Simulation summary

At the r²SCAN level, CaAu2Ge2 (space group I4/mmm) shows a quadrupole coupling size (Ge) of 9.08 MHz and a highest NQR line (Ge) of 1.51 MHz.
At the r2SCAN+rVV10 level, C3H6AuIN2S (space group P21/c) shows a quadrupole coupling size (I) of 931 MHz and a highest NQR line (I) of 279 MHz.
At the r²SCAN level, HfCoRhPt (space group Pmmm) shows a mean Bader basin volume (Hf) of 11.7 Å³, a mean Bader basin volume (Co) of 11.9 Å³, a mean Bader basin volume (Rh) of 16.7 Å³ and a mean Bader basin volume (Pt) of 19.3 Å³.
At the HSE level, Rb2NaSrCl5 (space group Cmc21) shows a calculated least direct gap of 6.22 eV and a calculated band gap with spin-orbit coupling of 6.21 eV.
At the r2SCAN+rVV10 shifted to the HSE06 gap level, CaTb2Te4 (space group P2/m) shows a refractive index at long wavelengths of 2.76, an electronic permittivity of 7.61, a refractive index at 589 nm of 3.28, a birefringence at long wavelengths of 0.171, a birefringence at 589 nm of 0.425 and an onset of direct absorption at 1 per μm of 2.35 eV.
At the r²SCAN level, K3LiCd2F9 (space group P-3m1) shows a magnetisation of 0.052 T and a spin polarisation at Fermi level of -99 %.
At the r²SCAN level, MgCo6Ga6 (space group Immm) shows a net magnetic moment of 0.70 μB per atom.
At the r²SCAN level, Ca3Pt4Ge4 (space group Immm) shows a permittivity at 633 nm (ε1) of 2.5 and a permittivity at 633 nm (ε2) of 15.
According to r²SCAN, Ba2PdAuIn4 (space group Amm2) has a reflectance (450 nm) of 50 %, a reflectance (550 nm) of 52 %, a reflectance (633 nm) of 52 % and a reflectance (650 nm) of 52 %.
At the r2SCAN+U level, Li2CoOF3 (space group P41) shows a formation energy of -2.45 eV per atom.
At the HSE level, GaOF (space group Fddd) shows a calculated band gap of 4.32 eV.
According to r²SCAN, Ta5Nb (space group Cmmm) has a plasma frequency of 7.97 eV, a rms Fermi velocity of 5.92 ×10⁵ m/s, a resistivity times mean free path of 4.86 ×10⁻¹⁶ Ω m², a lowest plasma frequency of 7.59 eV, a highest plasma frequency of 8.66 eV and a resistivity times mean free path along best axis of 4.05 ×10⁻¹⁶ Ω m².